DFT results

Calculations on Al1 Ga1 In8 P6 Sb4 [C2, No. 5] with HSE yield an energy relative to the composition-weighted average of In$_4$GaP$_3$Sb$_2$ and In$_4$AlP$_3$Sb$_2$ in their Imm2 forms of 0.232 meV atom⁻¹.